First-principles data

Calculations on a single Mg-for-Ti substitution 4.7 Å under the terminating Si plane of C54 TiSi2(111) (shortest axis a, longest axis c) with rev-vdW-DF2 (remark: this method missed its lab check on pure metals; the clean surface is partly reconstructed) yield a reaction energy ΔE for host + Mg(s) → Mg-substituted host + Ti(s) of 2.77 eV.
Calculations on the P_Rh defect 4.0 Å below the Rh(110) surface with rev-vdW-DF2 (remark: this method missed its lab check on pure metals) yield an E_form(P_Rh) with respect to PH3(g) − 3/2 H2(g) and solid Rh of -0.60 eV and an E_seg (vs. equivalent site 5.2 Å deep, negative when this site is preferred) of -0.02 eV.